Computed values

At the r2SCAN+rVV10 level, an unsupported (110) thin film of fluorite-structured CeO2 (Fm-3m) with 8 cation layers (H2O coverage of 2 per 42 Å² on each side) (remark: not checked against measurements) shows a cation interlayer relaxation Δd_1,2 vs. bulk (counted from the surface inward, top and bottom averaged) of -5.3 %, a cation interlayer relaxation Δd_2,3 vs. bulk (counted from the surface inward, top and bottom averaged) of 2.4 %, a cation interlayer relaxation Δd_3,4 vs. bulk (counted from the surface inward, top and bottom averaged) of -1.0 % and a cation interlayer relaxation Δd_4,5 vs. bulk (counted from the surface inward, top and bottom averaged) of 0.8 %.
According to r2SCAN+rVV10, a Pca2_1 Hf0.5Zr0.5O2 (111) slab in vacuum (6 cation layers) (c-axis polarization, Hf and Zr occupying alternate planes, 1×2 lateral cell, adsorbed OH⁻ on the positive face and H⁺ on the negative face, each at a coverage of 2 per 91 Å²) (remark: not checked against measurements) has a relaxation of the metal-layer spacing d_1,2 compared with the bulk crystal (first layer on the positive side of the polarization) of 0.4 %, a relaxation of the metal-layer spacing d_2,3 compared with the bulk crystal (first layer on the positive side of the polarization) of -0.2 %, a relaxation of the metal-layer spacing d_3,4 compared with the bulk crystal (first layer on the positive side of the polarization) of -0.1 %, a relaxation of the metal-layer spacing d_4,5 compared with the bulk crystal (first layer on the positive side of the polarization) of 0.1 % and a relaxation of the metal-layer spacing d_5,6 compared with the bulk crystal (first layer on the positive side of the polarization) of -0.4 %.
According to r2SCAN+rVV10, a (110) slab in vacuum with 7 cation layers cleaved from bulk rock-salt MgO (space group Fm-3m) (clean surface) (remark: this method missed its lab check) has a cation interlayer relaxation Δd_1,2 vs. bulk (counted from the surface inward, top and bottom averaged) of -13.2 %, a cation interlayer relaxation Δd_2,3 vs. bulk (counted from the surface inward, top and bottom averaged) of 6.0 % and a cation interlayer relaxation Δd_3,4 vs. bulk (counted from the surface inward, top and bottom averaged) of -1.5 %.
According to r2SCAN+rVV10, a free-standing (111) film of 5 cation layers cut from monoclinic (P21/c) ZrO2 (with 4 H2O taken up on each face per 49 Å² cell) (remark: not checked against measurements) has a cation interlayer relaxation Δd_1,2 vs. bulk (counted from the surface inward, top and bottom averaged) of 0.2 % and a cation interlayer relaxation Δd_2,3 vs. bulk (counted from the surface inward, top and bottom averaged) of 0.2 %.
According to r2SCAN+rVV10, a slab model of the monoclinic HfO2 (011) surface (P21/c, free-standing, 8 cation layers) (NH3 coverage of 3 per 37 Å² on each side) (remark: not checked against measurements; sensitive to the arrangement of H) has a percent change in the distance between cation planes 1 and 2 with respect to the bulk (counting from the side with the higher vacuum level) of -2.9 %, a percent change in the distance between cation planes 2 and 3 with respect to the bulk (counting from the side with the higher vacuum level) of 1.0 %, a percent change in the distance between cation planes 3 and 4 with respect to the bulk (counting from the side with the higher vacuum level) of -0.3 %, a percent change in the distance between cation planes 4 and 5 with respect to the bulk (counting from the side with the higher vacuum level) of 0.4 %, a percent change in the distance between cation planes 5 and 6 with respect to the bulk (counting from the side with the higher vacuum level) of 0.0 % and a percent change in the distance between cation planes 6 and 7 with respect to the bulk (counting from the side with the higher vacuum level) of 0.5 %.
According to r2SCAN+rVV10, a substrate-free (010) film of beta-Ga2O3 (C2/m) made up of 10 cationic layers (indexed with a = 12.2 Å, b = 3.0 Å, c = 5.8 Å, coverage of 3 HF per 69 Å² on each surface) (remark: not checked against measurements) has a cation interlayer relaxation Δd_1,2 vs. bulk (counted from the surface inward, top and bottom averaged) of -6.7 %, a cation interlayer relaxation Δd_2,3 vs. bulk (counted from the surface inward, top and bottom averaged) of 3.6 %, a cation interlayer relaxation Δd_3,4 vs. bulk (counted from the surface inward, top and bottom averaged) of -1.4 %, a cation interlayer relaxation Δd_4,5 vs. bulk (counted from the surface inward, top and bottom averaged) of 0.8 % and a cation interlayer relaxation Δd_5,6 vs. bulk (counted from the surface inward, top and bottom averaged) of -0.8 %.
According to r2SCAN+rVV10, a (110)-cut slab of alpha-PbO2-type TiO2 (Pbcn) with 3 cationic layers and vacuum on both sides (indexing cell: 4.5 × 5.5 × 4.9 Å, adsorbates: none) (remark: this method missed its lab check) has a cation interlayer relaxation Δd_1,2 vs. bulk (counted from the surface inward, top and bottom averaged) of -1.2 %.
According to r2SCAN+rVV10, a free-standing (110) film of 12 cation layers cut from zinc blende (F-43m) AlN (indexed on a 4.4 × 4.4 × 4.4 Å cell, bare) (remark: this method missed its lab check) has a cation interlayer relaxation Δd_1,2 vs. bulk (counted from the surface inward, top and bottom averaged) of -15.5 %, a cation interlayer relaxation Δd_2,3 vs. bulk (counted from the surface inward, top and bottom averaged) of 3.9 %, a cation interlayer relaxation Δd_3,4 vs. bulk (counted from the surface inward, top and bottom averaged) of -1.0 %, a cation interlayer relaxation Δd_4,5 vs. bulk (counted from the surface inward, top and bottom averaged) of 0.4 %, a cation interlayer relaxation Δd_5,6 vs. bulk (counted from the surface inward, top and bottom averaged) of -0.1 % and a cation interlayer relaxation Δd_6,7 vs. bulk (counted from the surface inward, top and bottom averaged) of 0.1 %.
At the r2SCAN+rVV10 level, a (100) slab in vacuum with 12 cation layers cleaved from bulk rock-salt ZnO (space group Fm-3m) (clean surface) (remark: this method missed its lab check) shows a cation interlayer relaxation Δd_1,2 vs. bulk (counted from the surface inward, top and bottom averaged) of -1.8 %, a cation interlayer relaxation Δd_2,3 vs. bulk (counted from the surface inward, top and bottom averaged) of 0.6 %, a cation interlayer relaxation Δd_3,4 vs. bulk (counted from the surface inward, top and bottom averaged) of 0.0 %, a cation interlayer relaxation Δd_4,5 vs. bulk (counted from the surface inward, top and bottom averaged) of 0.0 %, a cation interlayer relaxation Δd_5,6 vs. bulk (counted from the surface inward, top and bottom averaged) of 0.0 % and a cation interlayer relaxation Δd_6,7 vs. bulk (counted from the surface inward, top and bottom averaged) of 0.1 %.